Formula	Symmetry	Functional	Result	observed
ZrSnSiO6	Imma	r²SCAN+rVV10	mean atomic volume 11.2 Å³/atom	-
monoclinic Ni2Ge3O6(CO3)2	C2/m	HSE06 hybrid DFT	average altermagnetic spin splitting (HSE06) 0.067 eV	-
Zn5Fe18O32	I-4	r²SCAN+U	mean atomic volume 11.0 Å³/atom	-
CeMnO3	Pnma	r²SCAN+U	mean atomic volume 12.2 Å³/atom	-
trigonal LiZn2ScS4	P3m1	derived from r²SCAN+rVV10 and from the RPA on formation and cohesion (on r²SCAN's orbitals)	−ΔH_f/V from the RPA 12.89 kJ/cm³	-
tetragonal Mn5PtAs2	P4mm	r²SCAN+rVV10	mean atomic volume 14.7 Å³/atom	-
orthorhombic TiSbCO5	Cmce	r²SCAN+U+rVV10	mean atomic volume 13.8 Å³/atom	-
orthorhombic ZrCoNi2P	Cmce	r²SCAN+rVV10	formation energy per atom -0.72 eV/atom	-
monoclinic Ni5Fe6TiO16	P2/m	r2SCAN meta-GGA	maximum on-site magnetic moment 3.82 μB; μ_0M 0.00 T; E(lowest non-FM order) − E(FM) -245 meV per magnetic atom	-
Mg2MnVO4	Pmma	r²SCAN+U	mean atomic volume 9.9 Å³/atom	-
Sr2Al2SiO7	P21	HSE06 hybrid DFT	calculated E_gap 5.98 eV	Sr2Al2SiO7 (tetragonal, P-421m): optical gap = 5.72 eV (powder, host absorption edge, undoped, diffuse reflectance)
(102)-oriented tetragonal SmMoMnGe2 surface	P4/nmm	r2SCAN meta-GGA	vacuum work function 4.27 eV	-